Computed values

Q: What does DFT-PBEsol give for lead(II) tellurite in P2_1/m, no. 11 (+2% uniaxial strain along [010]) (remark: doubtful)?
A: The mean electron mass is 0.94 electron masses.

Task: estimate the DFT-PBE result for LaY5O9 in Cm, no. 8 (+1.6% biaxial strain in the (001) plane, other dimensions held).
Answer: mean electron mass 1.14 electron masses

Q: What does LAK give for tetragonal lanthanum oxide chloride in P4/nmm, no. 129 (+1.5% biaxial strain in the (100) plane)?
A: The mean electron mass is 0.81 electron masses.

Task: estimate the DFT-PBEsol result for O3-NaRhO2 in R-3m (-1.5% biaxial strain in the (0001) plane).
Answer: mean electron mass 0.79 electron masses

Q: What does DFT (LDA) give for berlinite-type gallium(III) phosphate (-1.2% biaxial strain in the (0001) plane)?
A: The mean electron mass is 0.54 electron masses.

Q: What does PW91 give for Sn3SiO8 in Cmmm (+2% uniaxial strain along [001]) (remark: doubtful: the gap is so narrow that the bands may be inverted)?
A: The mean electron mass is 0.15 electron masses.

Task: estimate the DFT (LDA) result for Sc2GaAl3N6 in Cm, no. 8 (+1% uniaxial strain along [001]).
Answer: mean electron mass 0.30 electron masses

Task: estimate the r²SCAN+D3(BJ) result for ScHO2 in Cmc21 (at 4 GPa) (remark: doubtful).
Answer: mean electron mass 1.67 electron masses